Computed values

CaCu4In8 (C2/m), neutral In vacancy (site 2 of 4), 26-atom cell / HSE06 / density of states within about 0.4 eV of the Fermi level: 0.283 states/eV per atom